| Formula | Symmetry | Functional | Temperature derivative of the energy gap near 300 K at constant lattice parameters [meV/K] | Electronic dielectric constant calculated with PBEsol | Static dielectric constant (PBEsol) | ⟨ħω⟩ of the polar modes (PBEsol) [meV] |
|---|---|---|---|---|---|---|
| Si5O4Se6 | I-4 | PBEsol | -1.053 | 3.10 | 3.9 | 73 |